Crystal	Space group	Case	Functional	Remark	Result
monoclinic HfO2	P2_1/c	Lu-F pair (Lu_Hf–F_i), charge -2, atom: F with 2 Hf at 2.18 to 2.26 Å, 7 O at 2.31 to 2.79 Å and 1 Lu at 2.44 Å, part of the defect	DFT-r2SCAN	-	ground-state q_Bader(F) -0.80 e
chlorine-passivated Si(111) surface with one Cl per outermost Si atom	-	F atom (bonded to Si of the surface; F-surface Si 1.57 Å; one of 2 alike) of reacted ClF3 (split into Cl (on Si), 2 × F (on Si) and Cl2FSi (with Cl2Si from the slab, with no bond to the surface)), surface coverage 0.87 nm⁻²	r2SCAN on r2SCAN+rVV10 geometries	other products may be lower	Bader atomic charge q(F) in the electronic ground state -0.82 e; Bader charge on F in the core-hole state, including the charge of the hole -0.01 e; ΔN_Bader of the adsorbate (core-hole state minus ground state, overestimates charge transfer) 0.22; initial-state F 1s CLS range over like atoms (max − min) 0.07 eV